Computed values

With r²SCAN, we obtain for an In atom (bonded to 6 O; 2.57 Å from the defect) at interstitial H (charge +1; as a hydroxyl; nearest metals In at 2.3 Å, In at 2.6 Å, In at 2.7 Å, In at 2.7 Å and Ga at 3.0 Å) in amorphous InGaO_x (In/Ga = 2/1) (remark: not checked against measurements; a learned potential made the glass; without the cell's charged background, about 0.2 eV higher per unit of positive charge; with the core hole its sign may differ) an initial-state In 1s binding-energy shift (relative to its element's mean in the defect-free film) of 0.06 eV and an initial-state In 1s binding-energy shift (relative to the same atom without the defect) of 0.00 eV.

Calculations on an In atom (bonded to 6 O; 3.59 Å from the defect) at an O vacancy with one H 3.2 Å away (charge -1; as H on metal; the missing O was bonded to 1 In and 2 Ga; the metals nearest to the vacant site are In at 1.7 Å, Ga at 1.7 Å, Ga at 2.2 Å, Ga at 2.6 Å and Ga at 3.5 Å) in amorphous In-Ga oxide (In:Ga = 1:1) with r²SCAN (remark: not checked against measurements; a learned potential made the glass; metals trap two of the electrons, and in HSE06 such forms are almost never as stable as charge +1; includes a lasting rearrangement of the glass; without the cell's charged background, about 0.2 eV higher per unit of positive charge; with the core hole its sign may differ) yield an initial-state In 1s binding-energy shift (relative to its element's mean in the defect-free film) of -0.27 eV and an initial-state In 1s binding-energy shift (relative to the same atom without the defect) of -0.04 eV.

With r²SCAN, we obtain for an In atom (bonded to 5 O; 3.74 Å from the defect) at interstitial H (charge -1; as a hydroxyl; nearest metals Zn at 2.5 Å, In at 2.7 Å, In at 2.9 Å, In at 2.9 Å and In at 3.1 Å) in amorphous InZnO_x (In/Zn = 5/1) (remark: not checked against measurements; a learned potential made the glass; it may ionize in a larger cell; metals trap two of the electrons, and in HSE06 such forms are almost never as stable as charge +1; includes a lasting rearrangement of the glass; without the cell's charged background, about 0.2 eV higher per unit of positive charge; with the core hole its sign may differ) an initial-state In 1s binding-energy shift (relative to its element's mean in the defect-free film) of 0.20 eV and an initial-state In 1s binding-energy shift (relative to the same atom without the defect) of 0.23 eV.